Computed values

With HSE06, we obtain for rhombohedral InAuPdLa (R3m) a calculated band gap of 0.0 eV.
Calculations on the neutral In vacancy (V_In) (site 2 of 5) in monoclinic In5N2P3 (Cm) (30 atoms/cell) with LDA yield a calculated gap between filled and empty levels of 0.000 eV.
With GAM, we obtain for the tetragonal In2CuAsSe2(100) surface (I-4m2) (4.2 Å thick film) (remark: doubtful: it includes the strain energy of another functional's geometry) a surface energy of 0.2 J/m2.
Calculations on a Mn-on-Mg substitution (Mn_Mg) in tetragonal AlZr6Mg (P4/mmm) (1 out of 4) with r²SCAN+rVV10 yield a density of states within about 0.4 eV of the Fermi level of 0.896 states/eV per atom, a spin polarisation near the Fermi level of 1.38 % and a largest spin moment on one atom of 4.232 μB.
Calculations on the monoclinic Zr3Hf2C5(100) surface (C2/m) (9.5 Å thick film) with HSE06 yield a density of states within about 0.2 eV of the Fermi level of 0.310 states/eV per atom.
Calculations on a La-on-Sr substitution (La_Sr) in rhombohedral GaNiMgSr (R3m) (1 out of 8) with HSE06 yield a substitution energy of -0.3 eV.
Calculations on the neutral vanadium vacancy (Vac_V) (site 2 of 4) in cubic RuV15 (Pm-3m) (Ru-rich case, periodic cell with 32 atoms) with vdW-DF2 (remark: doubtful: it includes the strain energy of another functional's geometry) yield a formation energy of 1.3 eV.
With r2SCAN, we obtain for the neutral Cr vacancy (V_Cr) in orthorhombic CrNb5 (Cmmm) (24 atoms/cell) a density of states within about 0.4 eV of the Fermi level of 1.172 states/eV per atom.